First-principles data

Compound & Case & Method & Substitutional energy [eV] \\
\hline
hafnium zirconium titanium selenide (Hf$_{2}$ZrTiSe$_{8}$) & Cl$_{\mathrm{Se}}$ (site 2 of 4) in a sheet, 1 out of 16 & PBEsol & -0.87 \\